{"compound": "amorphous Al0.9La0.1O1.5 on monolayer MoTe2", "method": "dielectric-dependent PBE0", "remark": "a learned potential made the glass; this method failed its lab check", "calculated insulator band gap [eV]": 7.063}
{"compound": "I-42d ZnSnSb2(110) on P42/mnm MgF2(100)", "method": "r2SCAN+rVV10", "work of separation [J m-2]": 0.35, "shortest interatomic distance across the interface [Å]": 2.37, "interface dipole Δ [eV]": -0.33}
{"compound": "1T-TaSe2/gallium telluride monolayer contact", "method": "r2SCAN+rVV10", "unrelaxed work of adhesion [J m-2]": 0.248, "interlayer distance [Å]": 3.581, "contact work function [eV]": 4.834, "vacuum level (VL) shift due to the added sheet [eV]": -0.138}
{"compound": "tantalum(110) [Im-3m]/zinc silicate (21-31) [R-3] interface", "method": "r2SCAN+rVV10", "remark": "this method failed a lab check: work of separation", "work of separation [J m-2]": 2.57}
{"compound": "ruthenium aluminide (110) coating on tungsten disilicide (101)", "method": "r2SCAN+rVV10", "remark": "this method failed its lab check", "work of separation [J m-2]": 3.90, "effective work of adhesion min(W_sep, 2γ_metal) [J m-2]": 3.90, "θc [degrees]": 64}
{"compound": "Zr2Ni on 4H-SiC(000-1)", "method": "r2SCAN with HSE06 band edges", "remark": "this method failed its lab check", "electron barrier height [eV]": 2.11, "hole barrier height [eV]": 1.03}
{"compound": "SiGe(110) [F-43m]/SrMg2As2(0001) [P-3m1] interface", "method": "r2SCAN+rVV10", "work of separation [J m-2]": 0.92, "shortest interatomic distance across the interface [Å]": 2.46, "interface dipole Δ [eV]": 1.51}
{"compound": "Al0.375Ga0.625As0.0625Sb0.9375/In0.5Al0.5As0.5625Sb0.4375 interface on a (001) InAs substrate", "method": "HSE06+SOC", "CBO (In0.5Al0.5As0.5625Sb0.4375 − Al0.375Ga0.625As0.0625Sb0.9375) [eV]": -0.354, "VBO (Al0.375Ga0.625As0.0625Sb0.9375 − In0.5Al0.5As0.5625Sb0.4375) [eV]": 0.342, "calculated band gap of Al0.375Ga0.625As0.0625Sb0.9375 [eV]": 1.037, "calculated band gap of In0.5Al0.5As0.5625Sb0.4375 [eV]": 1.024}
{"compound": "ZrIr3(110) [Pm-3m] on a gadolinium scandate (100) [Pnma] substrate", "method": "r2SCAN+rVV10 with HSE06 band edges", "remark": "this method failed a lab check: a barrier's change between two metals on one substrate; 4f levels left out", "electron barrier height [eV]": 2.72, "hole barrier height [eV]": 3.56}
{"compound": "a-Ca0.7Al0.3O0.84N0.21/gallium nitride insulator-semiconductor interface", "method": "r2SCAN with hybrid band edges", "remark": "a learned potential made the glass", "valence-band offset ΔEv (barrier for holes) [eV]": -0.525}
{"compound": "diplatinum silicide (112) [I4/mmm]/zinc oxide (11-20) [P63mc] interface", "method": "r2SCAN+rVV10", "shortest interatomic distance across the interface [Å]": 1.69, "interface dipole Δ [eV]": 0.40}
{"compound": "S-for-Si substitution at the TiSi2(311)/Si(111) interface, TiSi2 in the C54 phase", "system": "1.3 × 10¹⁴ atoms per square centimeter", "method": "HSE06", "remark": "the contact is strongly strained; a lone dopant may differ; an idealized interface; the same calculation in r2SCAN failed its lab check", "energy on the substitutional site in the interior of Si relative to the main interface site [eV]": 1.94, "energy at the substitutional site in the third Si atomic layer relative to the main interface site [eV]": 1.42, "E(X_Si, C54-TiSi2 layer 1) − E(X, main interface site) [eV]": 0.00, "E_bulk − E_interface for a substitutional dopant on the Si site of C54-TiSi2, with E_interface taken at the main interface site [eV]": 0.72}